T-phase (P42/nmc) Hf0.5Zr0.5O2 (101) film with 6 layers of metal ions and vacuum on both sides, indexed on a 3.6 × 3.6 × 5.2 Å cell, Hf and Zr in alternate planes, bare, doped with 2 Gd for Hf and 1 O vacancy per 45 Å² cell, dopants in the middle layers by one-shot HSE06 on r2SCAN+rVV10 orbitals and geometries (remark: not checked against measurements; the doped film is only metastable) -> solution energy (taking up bixbyite Gd2O3 and giving off monoclinic HfO2) -0.258 eV per Gd
substrate-free HfO2 film with a thickness of 6 cation layers, cut parallel to the (100) plane of the polar Pca21 crystal, Gd-doped in the second cation plane, 2 Hf replaced and 1 O removed per 1×2 cell of 51 Å², no adsorbates, polar axis c by r2SCAN+rVV10 (remark: not checked against measurements) -> solution energy (taking up bixbyite Gd2O3 and giving off monoclinic HfO2) 0.543 eV per Gd, change on doping in the vacuum-level step (face near the dopants minus far face) -0.55 eV